- Al9NiPt5 [P3m1, No. 156], neutral Ni_{Al} center (site 3 of 9), 45-atom supercell: PBEsol near-Fermi-level density of states (DOS, window half-width ≈ 0.4 eV) 0.269 states/eV per atom
- PdRhLaSbAs [P4/nmm, No. 129], (100)-oriented surface, 17.9 Å thick film: r²SCAN average nearest-neighbor distance 2.673 angstrom, vertical distance between the film's topmost and bottommost nuclei 16.26 angstrom, min. internuclear distance 2.372 angstrom
- Ag2NaCl3 [I4/mmm, No. 139], (100)-oriented surface, 7.8 Å thick film: MS1 calculated direct band gap 2.108 eV
- LaAt3 [Cmcm], sheet, 2 layers: PET-MAD-S 1.6+D3(BJ) (machine-learned potential) cleavage energy 0.29 J/m²
- Al2FeSc [P4/mmm, No. 123]: PBEsol+DMFT largest screened d-shell local moment in the paramagnetic phase 0.975 μB, max. instantaneous d moment 1.905 μB, quasiparticle mass enhancement 1.613
- Ni4CuPt2Rh [I4/mmm, No. 139]: PBEsol total magnetic moment per atom 0.14 μB per atom
- In2SeS [P2/m, No. 10], (100)-oriented surface, 9.3 Å thick film: HSE03+SOC calculated band gap 0.00 eV
- Ga6InAs7 [R3, No. 146], Bi_{As} center (site 2 of 3), 1 in every 14 substituted: HSE06 calculated largest Eg near the Fermi energy 0.853 eV, calculated gap between the highest occupied and lowest unoccupied levels 0.853 eV
- Pt3Sn4 [C2/m], (001) surface, 5.4 Å film: HSE06 (remark: doubtful) near-Fermi-level density of states (DOS, window half-width ≈ 0.2 eV) 0.505 states/eV per atom
- FeSi2 [Cmce]: DD-RSH-CAM calculated largest Eg near the Fermi energy 1.539 eV, calculated gap between the highest occupied and lowest unoccupied levels 1.539 eV [experimental value: band gap = 0.87 eV (β, orthorhombic, 298 K, direct)]
- Mn2N [P-31m, No. 162], O_{N} center (site 1 of 2), 1 in every 9 substituted: PBEsol near-Fermi-level density of states (DOS, window half-width ≈ 0.4 eV) 0.920 states/eV per atom, electron spin polarization in an energy window around EF 6.99 %, net spin magnetisation per cell 33.28 μB, largest on-site spin moment 1.857 μB
- MgRbH2F [P4/mmm, No. 123]: HSE06 calculated largest Eg near the Fermi energy 3.816 eV, calculated gap between the highest occupied and lowest unoccupied levels 3.816 eV
- Ru2CaBa3O9 [P-3m1, No. 164], Fe_{Ru} center, dopant: Fe, 16.7%: r²SCAN unit-cell edge length a 5.791 angstrom, lattice parameter c 7.144 angstrom, mean distance between the dopant and its 6 nearest neighbours 1.902 angstrom, relative change in mean atomic volume 0.460 %
- Ru3IrNiAl5 [P4mm], Cu substituting for Ni, 1 in 4: r²SCAN unit-cell edge length a 2.987 angstrom, lattice parameter c 14.63 angstrom, mean distance between the dopant and its 14 nearest neighbours 2.731 angstrom, relative change in mean atomic volume 0.424 %
- Tl4K8Rb4SeCl15 [Cm, No. 8]: HSE06 unit-cell edge length a 15.88 angstrom, length of lattice vector b 18.23 angstrom, lattice parameter c 9.181 angstrom
- Cu3Ti4O12 [Im-3, No. 204], W_{Ti} center, 1 in every 8 substituted: r2SCAN+SOC near-Fermi-level density of states (DOS, window half-width ≈ 0.4 eV) 0.344 states/eV per atom
- In5Ga2P7 [P1], Sn substituting for In (site 3 of 5), 1 in 10: PBEsol+D3(BJ) (remark: doubtful: it includes the strain energy of another functional's geometry) energy of substitution 1.04 eV
- Y6Sb5Se [C2/m, No. 12], Si_{Sb} center (site 2 of 3), 1 in every 15 substituted: r2SCAN+SOC (remark: doubtful: it includes the strain energy of another functional's geometry) energy of substitution 1.11 eV
- V3W6Cr2 [C2/m], (110) surface, 12.7 Å film: r2SCAN+rVV10 work function φ 4.72 eV
- Zn2Ti3Hf5 [Amm2, No. 38]: LDA (remark: doubtful: it includes the strain energy of another functional's geometry) energy of mixing ΔE_mix (reference states: Ti4Zn and Hf4Zn, both in space group I4/mmm) 23.59 meV per atom
- Nb5SeO [Cmmm, No. 65]: rVV10 (remark: doubtful: the cell and its end members may not have kept one structure) energy of mixing ΔE_mix (reference states: Nb5O2 and Nb5Se2, both in space group I4/mmm) 58.46 meV per atom
- Hf4C2AsS [P-6m2, No. 187]: r²SCAN formation energy per atom -1.33 eV/atom
- Sn3Sc4 [I-43d, No. 220]: PBEsol (remark: doubtful: the average over energy may be far from the value at the Fermi level itself, and can even change the other way) near-Fermi-level density of states (DOS, window half-width ≈ 0.4 eV) 0.668 states/eV per atom
- Bi2Ni2ZrMg [I-42d, No. 122]: PET-OMat-S (machine-learned potential) C44 47.79 GPa, Poisson's ratio from the Hill-averaged bulk and shear moduli 0.259, polycrystalline longitudinal sound velocity 4.218 km s⁻¹, isotropic aggregate VS 2.404 km s⁻¹, θD from elastic constants 291.0 K
- PtKO6I [P312, No. 149], (11-20)-oriented surface, 10.4 Å thick film: PBEsol surface energy 0.97 J/m²
- Nb2O5 [P-1, No. 2], Ru_{Nb} center, 1 in every 8 substituted: r²SCAN energy of substitution 7.31 eV
- ZnGa2SiAs4 [I-42m]: PBEsol C33 111.0 GPa, C44 56.33 GPa, Poisson's ratio from the Hill-averaged bulk and shear moduli 0.248, polycrystalline longitudinal sound velocity 5.095 km s⁻¹, isotropic aggregate VS 2.947 km s⁻¹, θD from elastic constants 347.5 K
- Sc3Zr [P63/mmc], (0001) surface, 5.1 Å film: HSE06 (remark: doubtful: it includes the strain energy of another functional's geometry) surface energy 1.34 J/m²
- Ni2PtFe [I-4m2, No. 119], Mo_{Fe} center, dopant: Mo, 20%: PBEsol+DMFT largest screened d-shell local moment in the paramagnetic phase 2.537 μB, max. instantaneous d moment 2.772 μB
- Sc3Ge2 [R-3, No. 148]: BEEF-vdW near-Fermi-level density of states (DOS, window half-width ≈ 0.4 eV) 0.762 states/eV per atom
- SnPbSSe [Pm, No. 6]: rVV10 average volume per atom 28.1 Å³ per atom
- C15 TiCo2 [Fd-3m], Ge substituting for Ti, 12.5% Ge: HSE06 near-Fermi-level density of states (DOS, window half-width ≈ 0.4 eV) 0.493 states/eV per atom, electron spin polarization in an energy window around EF -5.76 %, net spin magnetisation per cell 17.57 μB, largest on-site spin moment 1.915 μB